Calculated properties

Task: estimate the rev-vdW-DF2 result for CH2NH/ScSi(010) (Sc/Si-terminated, axis convention c < a < b).
Answer: smallest bond length between C of the adsorbate and Sc of the surface 2.23 angstrom, smallest bond length between N of the adsorbate and Sc of the surface 2.01 angstrom, intramolecular C–H bond length of the adsorbed species 1.13 angstrom, intramolecular C–N bond length of the adsorbed species 1.41 angstrom and intramolecular N–H bond length of the adsorbed species 1.02 angstrom

Q: What does rev-vdW-DF2 give for Al(CH3CH(CH2)CH3)3I adsorbed on Al/Sc-terminated Al3Sc(111) (remark: an adsorbate has partly split)?
A: The smallest bond length between C of the adsorbate and Sc of the surface is 2.74 angstrom, the smallest bond length between H of the adsorbate and Sc of the surface is 2.24 angstrom, the smallest bond length between I of the adsorbate and Sc of the surface is 2.99 angstrom, the smallest bond length between I of the adsorbate and Al of the surface is 2.99 angstrom, the longest aluminum-carbon bond length in the adsorbate is 2.03 angstrom and the longest carbon-carbon bond length in the adsorbate is 1.54 angstrom.